* ordered Ba2Zn0.75Cd0.25 (space group C2/m, #12): r²SCAN cell volume per atom 44.5 Å³/atom
* AuCu2In (space group I-4m2, #119): r²SCAN min. optical phonon freq. at Γ (imag. as negative) 82.55 cm⁻¹
* ScPtPd2 (space group P4/mmm, #123), at 5 gigapascals: r²SCAN cell volume per atom 15.3 Å³/atom
* CuAlTe2 (space group I-42d, #122), -0.8% biaxial strain parallel to (001): HSE calculated lowest direct band-gap energy E_dir 2.273 eV, ΔE vs. the undeformed cell 0.792 meV per atom, average in-plane stress (tensile positive) -0.572 GPa [measured: unstrained CuAlTe2 (I-42d): band gap = 2.06 eV (approximate)]
* Sr2Mn3As2O2 (space group I-4m2, #119), constrained to the Ba2Mn3As2O2 lattice: r²SCAN average nearest-neighbour interatomic distance 2.457 Å, average distance from the Sr site to its 4 nearest neighbors 2.691 Å
* Zr2PdAl3 (space group R-3m, #166), uniaxial strain ε = +3% along [1-100]: r2SCAN+D3(BJ)-ATM mean density of states in a window of roughly ±0.2 eV centred on EF 0.871 states/eV per atom, ΔE vs. the undeformed cell 10.01 meV per atom, uniaxial tensile stress (negative in compression) 6.082 GPa
* RhNi3Al4 (space group Im-3m, #229): PET-OMat-S (machine-learned potential) min. optical phonon freq. at Γ (imag. as negative) 108.9 cm⁻¹
* BeAg2IBr3 (space group Cm): GGA-PBEsol low-frequency dielectric constant 6.5
* Ba2Cu3AgO4 (space group C2/m, #12), at 4.5 gigapascals: HSE longest Ba bond length in the first coordination shell 2.888 Å, relative volume change -6.191 %
* AgRu7 (space group P4/mmm, #123), constrained to the AgCu7 lattice: GFN1-xTB (tight binding) (remark: without LO-TO splitting) maximum zone-center phonon frequency (no LO-TO splitting) 224 cm⁻¹
* Ni2CuAl (space group P4/mmm, #123): PET-OMAD-S (machine-learned potential) elastic stiffness c44 125.0 GPa, Voigt-Reuss-Hill Poisson ratio ν_VRH 0.298, speed of sound (longitudinal, polycrystalline) 6.011 km s⁻¹, isotropic aggregate VS 3.227 km s⁻¹, Debye temperature ΘD from the average sound velocity 480.1 K
* Al3P2As (space group P3m1, #156), uniaxial ε_[1-100] = +1.5%, ε⊥ = 0: r2SCANh calculated bandgap 2.16 eV